DFT results

compound, symmetry, case, functional, remark, result, lab value
monoclinic FeCu2Co2Pt4, "Cm, No. 8", -, EAM (force field), -, compression modulus 202 GPa, -
tetragonal SrHI, "P4/nmm, No. 129", "atomically thin sheet, 2 ML", r2SCAN+D3(BJ)-ATM, -, IP 6.6 eV, -
monoclinic Lu2TiO5, "P2_1/m, No. 11", -, r²SCAN, -, unit-cell parameter a 4.000 Å; unit-cell parameter b 10.31 Å; c 5.737 Å, -
stannite Cu2ZnGeS4, "I-42m, No. 121", "Cr on the Cu site, site fraction 1/10", DD-r2SCANH, doubtful, theoretical max. energy gap near EF 0.954 eV, "undoped Cu2ZnGeS4 (stannite, I-42m): band gap = 2.25 eV (300 K, direct)"